Within DFT-r2SCAN, an O atom (bonded to 2 Ga and 1 Zn; 1.85 Å from the defect) at interstitial H (charge +1; as a hydroxyl; nearest metals Zn at 2.4 Å, Zn at 2.4 Å, Zn at 2.5 Å, In at 2.8 Å and Ga at 2.8 Å) in amorphous In-Ga-Zn-O (In:Ga:Zn = 1:3:6) (remark: such values missed their lab check; a learned potential made the glass; includes a lasting rearrangement of the glass) is found to have a ¹⁷O NMR quadrupolar coupling parameter C_Q of 3.74 MHz and an asymmetry parameter of the nuclear quadrupole interaction of 0.49.
Within RPBE, an isolated In adatom at the A step of stepped Os(0001) (square microfacet) (remark: the same calculation in r2SCAN+rVV10 missed its lab check on metal adatoms) is found to have an E_ad at the lower side of the step edge (isolated-atom reference, negative = stable) of -3.520 eV.
Within harmonic transition-state theory on RPBE//rev-vdW-DF2, the reaction Ru(CH2CHCHCH2)(PhEt)* → Ru(CH2CHCHCH2)* + PhEt* on Ru(0001) precovered with 5.0 O per nm² (1.59 nm² cell, PhEt: ethylbenzene) (remark: a pose with a barely broken bond is lower; an adsorbed state may be short-lived; may be too fast, as any rise to the separated fragments isn't counted; the reactant is unbound in this method, so this means little) is found to have a log10 k_f(200 °C) in s⁻¹ of 12.0, a log10 k_f(300 °C) in s⁻¹ of 12.2 and a log10 k_f(400 °C) in s⁻¹ of 12.3.
Within rev-vdW-DF2, Hf(NH3)Cp2Cl2 adsorbed on Hf/N-terminated HfN(100) (remark: some starts fell apart, so it may be short-lived) is found to have a C–H bond length in the adsorbate of 1.14 angstrom, a length of the longest Hf-Cl bond within the adsorbed species of 2.58 angstrom and a Hf–N bond length in the adsorbate of 2.33 angstrom.